Calculated properties

Mg2NiGa8 (P4/mmm)
functional: r2SCAN
nickel 3d density of states at the Fermi energy per eV per nickel atom: 0.37
gallium 4s density of states at the Fermi energy per eV per gallium atom: 0.10
gallium 4p density of states at the Fermi energy per eV per gallium atom: 0.24

Ca3Al3P (P21/m)
functional: r2SCAN
calcium 3d density of states at the Fermi energy per eV per calcium atom: 0.19
aluminum 3p density of states at the Fermi energy per eV per aluminum atom: 0.38
phosphorus 3p density of states at the Fermi energy per eV per phosphorus atom: 0.099

Y2Ru2CP2 (C2/m)
functional: r2SCAN
yttrium 4d density of states at the Fermi energy per eV per yttrium atom: 0.65
ruthenium 4d density of states at the Fermi energy per eV per ruthenium atom: 0.70
carbon 2p density of states at the Fermi energy per eV per carbon atom: 0.22
phosphorus 3p density of states at the Fermi energy per eV per phosphorus atom: 0.29

Hf2Co12P7 (P-6)
functional: r2SCAN
hafnium 5d density of states at the Fermi energy per eV per hafnium atom: 0.32
cobalt 3d density of states at the Fermi energy per eV per cobalt atom: 0.36
phosphorus 3p density of states at the Fermi energy per eV per phosphorus atom: 0.12

Mn3Al4 (C2/m)
functional: r2SCAN
manganese 3d density of states at the Fermi energy per eV per manganese atom: 0.74
aluminum 3p density of states at the Fermi energy per eV per aluminum atom: 0.24

V2Ni3Ga (Cmmm)
functional: r2SCAN
vanadium 3d density of states at the Fermi energy per eV per vanadium atom: 0.98
nickel 3d density of states at the Fermi energy per eV per nickel atom: 0.41
gallium 4s density of states at the Fermi energy per eV per gallium atom: 0.048
gallium 4p density of states at the Fermi energy per eV per gallium atom: 0.21

Sr5In4Ga (P4/mmm)
functional: r2SCAN
strontium 4d density of states at the Fermi energy per eV per strontium atom: 0.36
indium 5s density of states at the Fermi energy per eV per indium atom: 0.043
indium 5p density of states at the Fermi energy per eV per indium atom: 0.56
gallium 4s density of states at the Fermi energy per eV per gallium atom: 0.039
gallium 4p density of states at the Fermi energy per eV per gallium atom: 0.62

VRhGa (P-62m)
functional: r2SCAN
vanadium 3d density of states at the Fermi energy per eV per vanadium atom: 0.36
rhodium 4d density of states at the Fermi energy per eV per rhodium atom: 0.13
gallium 4s density of states at the Fermi energy per eV per gallium atom: 0.004
gallium 4p density of states at the Fermi energy per eV per gallium atom: 0.098

ScPt4 (Imma)
functional: r2SCAN
scandium 3d density of states at the Fermi energy per eV per scandium atom: 0.21
platinum 5d density of states at the Fermi energy per eV per platinum atom: 0.61

Mg3Zn2Ga3 (Cmcm)
functional: r2SCAN
zinc 3d density of states at the Fermi energy per eV per zinc atom: 0.012
gallium 4s density of states at the Fermi energy per eV per gallium atom: 0.059
gallium 4p density of states at the Fermi energy per eV per gallium atom: 0.50

Mg8Rh2In (C2/m)
functional: r2SCAN
rhodium 4d density of states at the Fermi energy per eV per rhodium atom: 0.26
indium 5s density of states at the Fermi energy per eV per indium atom: 0.040
indium 5p density of states at the Fermi energy per eV per indium atom: 0.69

Sr3Mg4Au4 (Immm)
functional: r2SCAN
strontium 4d density of states at the Fermi energy per eV per strontium atom: 0.58
gold 5d density of states at the Fermi energy per eV per gold atom: 0.032